First-principles data

Ge2SbInO5 (P3m1) / rev-vdW-DF2 / D_calc 5.370 g/cm3 / mean distance to the closest neighbouring atom 2.092 Å / lattice constant a 3.384 Å / c-axis length 14.40 Å / mean bond length between the In site and its 3 nearest neighbours 2.428 Å
AgGaO2 (R3m) / DFT-PBEsol / D_calc 7.530 g/cm3 / mean distance to the closest neighbouring atom 2.029 Å / lattice constant a 2.960 Å / c-axis length 18.27 Å / closest interatomic contact involving silver 2.143 Å